formula	space group	system	method	remark	result
reaction Rh(Me-amd)* + O* → Rh* + CH3NC(CH3)(O)NCH3* on Rh(111)	-	Me-amd: N,N'-dimethylacetamidinate	harmonic transition-state theory on r2SCAN+rVV10//rev-vdW-DF2	the same calculation in rev-vdW-DF2 missed its lab check on barriers; the saddle is only one stage's, and another may be higher; the barrier may be too low, as DFT didn't follow the whole path; DFT didn't follow the whole path; the slab's lower magnetic state isn't used	log10 k_fwd (s⁻¹ per site, unit coverages) at 200 °C 0.7; log10 k_fwd (s⁻¹ per site, unit coverages) at 300 °C 2.7; log10 k_fwd (s⁻¹ per site, unit coverages) at 400 °C 4.1
CaAu5	No. 216	r2SCAN-relaxed structure	HSE	-	average Fermi velocity 9.39 ×10⁵ m/s
H2SO4-assisted Si-O hydrolysis step in aqueous etching of SiO2 (modeled by the Si(OH)2F-OSiH3 cluster)	-	3 additional explicit water molecules, 1 M preassociated etchant, associative pathway	ωB97M-V/SMD//B3LYP-D4	this method missed its lab check; in ωB97M-V/SMD it lies below a neighboring minimum, so is no barrier from that side	ΔG(separated reactants → H-transfer TS3) at 25 °C 58.0 kJ/mol
lanthana (La2O3)	No. 164	A-type structure, in tension along [0001], other stresses relaxed	r²SCAN	-	true tensile stress at 1% strain 0.92 GPa; true tensile stress at 2.5% strain 2.32 GPa; true tensile stress at 5% strain 4.70 GPa; true tensile stress at 7.5% strain 7.01 GPa; true tensile stress at 10% strain 9.06 GPa; true tensile stress at 12.5% strain 10.6 GPa
reaction 2 Co(CH2CHCH2)(CO)3(g) + 1/2 Si2Cl6(g) + 5/2 H2(g) → Co2Si(s) + 3/2 CH3CHCH2(g) + 3/4 C2H4(g) + 6 CO(g) + 3 HCl(g)	-	-	optB88-vdW//rev-vdW-DF2	this method missed its lab check, putting depositions too far uphill	reaction energy (electronic) 5.41 eV; Gibbs reaction energy at 200 °C, all gases at 1 bar each 0.70 eV; Gibbs reaction energy at 300 °C, all gases at 1 bar each -0.23 eV; Gibbs reaction energy at 400 °C, all gases at 1 bar each -1.14 eV
zinc telluride (ZnTe)	No. 216	shear displacement of 1/2[1-10] across the (111) slip plane, shuffle-type slip, 10×10²⁰ h⁺/cm³ of free carriers	r²SCAN	-	slip vector magnitude 4.324 Å
(In, Sb) co-doped anatase TiO2 (1 In_Ti + 1 Sb_Ti in 8 f.u.)	-	stress-free P1 cell, most stable atomic arrangement found, axes from the ideal anatase lattice (a ≤ b), evaluated for a single domain at 0 K with strain clamped	r2SCAN+rVV10 with PBEsol's Born charges and ε∞	this method missed its lab check; the cell is polar, so this may be a frozen ferroelectric's response	effective dielectric constant along the b axis over a ±1 MV/cm field range 58.1; P_ind along b (E = 1 MV/cm, stiffer sense) 4.63 μC cm⁻²; energy storage density at 1 MV/cm along b, in the stiffer direction 2.14 J/cm³; P(1 MV/cm) − P(0) along the softer sense of b 5.48 μC cm⁻²; stored energy density at 1 MV/cm along the b axis for the softer field polarity 2.58 J/cm³
amorphous Ga-Zn mixed oxide with a molar Ga-to-Zn ratio of 5:1	-	O atom (neighbours Ga at 1.88 Å (which has 4 O), Zn at 2.08 Å (4 O), Ga at 2.10 Å (4 O), Ga at 2.15 Å (6 O); 2.76 Å from the defect) at an O vacancy (charge +1; the missing O was bonded to 3 Ga and 1 Zn; nearest metals Ga at 1.6 Å, Ga at 1.9 Å, Zn at 2.6 Å, Ga at 2.8 Å and Ga at 3.6 Å)	HSE06 on r2SCAN geometries	not checked against measurements; a learned potential made the glass; this form is never the stable one in HSE06	one-third of the trace of the ¹⁷O hyperfine tensor -35.8 MHz; ¹⁷O hyperfine principal value (smallest in magnitude) -26.5 MHz; intermediate-magnitude ¹⁷O A-tensor principal component -26.7 MHz; principal value of A(¹⁷O) with the largest magnitude -54.2 MHz
unsupported (110) thin film of fluorite-structured CeO2 (Fm-3m) with 8 cation layers	-	each surface carrying 2 added H2O per 42 Å²	r2SCAN+rVV10	not checked against measurements	effective coordination number in cation layer 1 from the surface, averaged over both faces 6.5; effective coordination number in cation layer 2 from the surface, averaged over both faces 7.9; effective coordination number in cation layer 3 from the surface, averaged over both faces 8.0; effective coordination number in cation layer 4 from the surface, averaged over both faces 8.0
magnesium- and hafnium-codoped wurtzite Al0.67Sc0.33N, with 4.17% and 4.17% of cation sites occupied, respectively	-	zero stress, one Al28Sc16Hf2Mg2N48 special quasirandom structure (SQS)	r²SCAN	the same calculation in r2SCAN+rVV10 missed its lab check	square of the thickness-mode electromechanical coupling factor kt 22.5 %
Al(C2H5)Cl2* → AlCl2* + C2H5* on Al-terminated RuAl(100)	-	-	rev-vdW-DF2	-	dTS(Al-C), breaking bond 3.50 Å; ν_imag of the transition state (magnitude, slab frozen) 28 cm-1; net adsorbate charge at the transition state from Bader analysis -1.86 e; zero-point energy correction to the forward activation energy -0.03 eV
3C-silicon carbide	No. 216	niobium atom occupying a carbon lattice site, charge state +1, off-center Nb, free-carrier scattering neglected	PBEsol (partly with r2SCAN force constants) + T-matrix and Boltzmann transport	the same calculation in r2SCAN missed its lab check on dopants that give free carriers; the defect's scattering is probably a little low; may not be converged in the phonon mesh; from a small supercell, whose images affect the defect strongly	defect density threshold for 10% suppression of κph at T = 300 K 1.2e+18 cm⁻³; defect density threshold for 50% suppression of κph at T = 300 K 2.7e+19 cm⁻³